{"compound": "Si diffusion along the Σ7 (21-30)[0001] symmetric tilt grain boundary in hcp Ru", "method": "RPBE", "remark": "the same calculation in r2SCAN missed its lab check", "vacancy-mediated migration barrier of substitutional Si on Ru sites along [0001], as an Si–vacancy pair [eV]": 2.19, "vacancy-mediated migration barrier of substitutional Si on Ru sites along [4-510], as an Si–vacancy pair [eV]": 3.00, "diffusion barrier of the Si interstitial or interstitialcy along [0001] [eV]": 0.93}